First-principles data

uncovered (110) face of tungsten, surface W atom (bonded to H and 10 W; level with the adsorbate-free surface's top heavy atom; one of 2 alike) beside reacted PH3 (split into HP (on W) and 2 × H (on W)), adsorption density 0.88 nm⁻² | r²SCAN on r²SCAN+rVV10 geometries (remark: other products may be lower) | ground-state q_Bader(W): 0.13 e | atoms-in-molecules (AIM) charge on W with the core vacancy present and its charge counted: -0.46 e